First-principles data

Ba1 P2 Pd2 (space group I4/mmm, no. 139), initial space group I4/mmm | GGA-PBEsol | average DOS within approximately ±0.2 eV of the Fermi level 0.397 states/eV per atom | isotropic shear modulus μ (Hill approximation) 51.79 GPa | polycrystalline Young's modulus (Hill) 134.2 GPa | energy difference ΔE with respect to the P4/mmm phase 38.04 meV/atom | Poisson's ratio ν_H in the Hill approximation 0.295 | isotropic aggregate V_P 4.885 km s⁻¹
titanium monosulphide (TiS) (space group P-6m2, no. 187) | GGA-PBE (remark: doubtful) | average DOS within approximately ±0.2 eV of the Fermi level 0.188 states/eV per atom
MnVO4 (space group Cmmm), +2% biaxial strain in the (001) plane | DFT-LDA | average DOS within approximately ±0.2 eV of the Fermi level 0.519 states/eV per atom | spin polarization near E_F -29.05 % | maximum local spin moment 2.451 μB
C3 Nb2 Ta1 (space group R32, no. 155) | SCAN | average DOS within approximately ±0.2 eV of the Fermi level 0.758 states/eV per atom
Cr1 Hf1 N1 (space group Cmmm, no. 65) | GGA-PBEsol | average DOS within approximately ±0.2 eV of the Fermi level 0.787 states/eV per atom | spin polarization near E_F 12.06 % | maximum local spin moment 0.818 μB
cubic lanthanum iron oxide (space group Pm-3m, no. 221), P = 6 GPa | GGA-PBE | average DOS within approximately ±0.2 eV of the Fermi level 0.501 states/eV per atom | spin polarization near E_F -65.18 %
BiSe (space group Fm-3m) | GGA-PBEsol | average DOS within approximately ±0.2 eV of the Fermi level 0.705 states/eV per atom | average Fermi velocity 9.943 10⁵ m/s
La1 Y1 (space group R-3m, no. 166) | GGA-PBEsol | average DOS within approximately ±0.2 eV of the Fermi level 1.301 states/eV per atom | average Fermi velocity 3.341 10⁵ m/s